{"formula": "CsTl(NO3)2", "sg": "R3m", "xc": "DD-r2SCANH with spin-orbit coupling", "minimum direct energy gap less the fundamental gap with the dielectric-dependent hybrid DD-r²SCANH [eV]": 0.45}